DFT-LDA run on Pb4S3Se [Amm2] finished: mh* (harmonic average over directions) = 0.182 m_e
HSE06 hybrid DFT run on V2Re2S3Te5 [P3m1, no. 156] (remark: doubtful) finished: magnetic moment = 0.3 μB/atom